DFT (r2SCAN) run on PdSi (Pnma), free-standing 0.61 nm diameter [001] nanowire, 12 atoms/cell, cell formula Pd6Si6, 300 K, I ∥ wire axis (remark: not checked against measurements) finished: ballistic conductance for a Fermi level shift of -0.2 eV = 1.66 G₀, ballistic conductance for a Fermi level shift of -0.1 eV = 1.07 G₀, ballistic conductance for a Fermi level shift of +0.1 eV = 1.06 G₀, ballistic conductance for a Fermi level shift of +0.2 eV = 1.01 G₀
PBEsol on rescaled r2SCAN geometries run on Si2Ti (Cmcm), free-standing 1.23 nm diameter [001] nanowire, 30 atoms/cell, cell formula Ti10Si20, 300 K, I ∥ wire axis (remark: not checked against measurements) finished: ballistic Landauer conductance = 5.22 G₀, area-specific ballistic conductance G_bal/A = 0.343 ×10¹⁵ S/m², ballistic conductance per unit area relative to bulk = 0.895, (σ/τ)/(σ/τ)_bulk at equal constant τ = 0.533
RPBE on rescaled r2SCAN geometries run on HfN (Fm-3m), free-standing 0.43 nm diameter [110] nanowire, 4 atoms/cell, cell formula Hf2N2, 300 K, I ∥ wire axis (remark: not checked against measurements; gapped, so only thermal carriers conduct and the value is very unsure) finished: ballistic Landauer conductance = 0.0017 G₀, area-specific ballistic conductance G_bal/A = 0.0009 ×10¹⁵ S/m², ballistic conductance per unit area relative to bulk = 0.0008, (σ/τ)/(σ/τ)_bulk at equal constant τ = 0.0001
DFT (r2SCAN) run on Al3Ru2 (I4/mmm), free-standing 0.75 nm diameter [100] nanowire, 10 atoms/cell, cell formula Al6Ru4, 300 K, I ∥ wire axis (remark: not checked against measurements; magnetic here, unlike the bulk, perhaps spuriously; functionals differ widely on its moments; another spin state competes) finished: ballistic Landauer conductance = 4.36 G₀, area-specific ballistic conductance G_bal/A = 0.769 ×10¹⁵ S/m², ballistic conductance per unit area relative to bulk = 1.58, (σ/τ)/(σ/τ)_bulk at equal constant τ = 1.03, percentage of ballistic conductance carried by majority-spin electrons = 48 %
PBEsol + non-self-consistent spin-orbit coupling on rescaled r2SCAN geometries run on Al3Hf (I4/mmm), free-standing 1.28 nm diameter [110] nanowire, tI8 D0₂₂ lattice, 42 atoms per period, as Al31Hf11, at 300 K, current parallel to the wire (remark: not checked against measurements) finished: ballistic Landauer conductance = 5.58 G₀, area-specific ballistic conductance G_bal/A = 0.337 ×10¹⁵ S/m², ballistic conductance per unit area relative to bulk = 0.738, (σ/τ)/(σ/τ)_bulk at equal constant τ = 0.289
PBEsol + non-self-consistent spin-orbit coupling on rescaled r2SCAN geometries run on W2N (I41/amd), free-standing 0.59 nm diameter [001] nanowire, 18 atoms per repeat, as W12N6, 300 K, current along the wire (remark: not checked against measurements; functionals differ widely on its moments) finished: ballistic conductance for a Fermi level shift of -0.2 eV = 1.52 G₀, ballistic conductance for a Fermi level shift of -0.1 eV = 1.42 G₀, ballistic conductance for a Fermi level shift of +0.1 eV = 0.919 G₀, ballistic conductance for a Fermi level shift of +0.2 eV = 0.676 G₀
PBEsol on rescaled r2SCAN geometries run on HfSi2 (Cmcm), free-standing 0.82 nm diameter [001] nanowire, 12 atoms per repeat, as Hf4Si8, 300 K, current along the wire (remark: not checked against measurements; functionals differ widely on its moments) finished: ballistic Landauer conductance = 3.66 G₀, area-specific ballistic conductance G_bal/A = 0.538 ×10¹⁵ S/m², ballistic conductance per unit area relative to bulk = 1.28, (σ/τ)/(σ/τ)_bulk at equal constant τ = 0.564
DFT (r2SCAN) run on TaN (Fm-3m), free-standing 0.61 nm diameter [100] nanowire, 12 atoms per repeat, as Ta6N6, 300 K, current along the wire (remark: not checked against measurements; partly reconstructed from the ideal cut) finished: ballistic conductance for a Fermi level shift of -0.2 eV = 5.79 G₀, ballistic conductance for a Fermi level shift of -0.1 eV = 5.06 G₀, ballistic conductance for a Fermi level shift of +0.1 eV = 5.15 G₀, ballistic conductance for a Fermi level shift of +0.2 eV = 5.07 G₀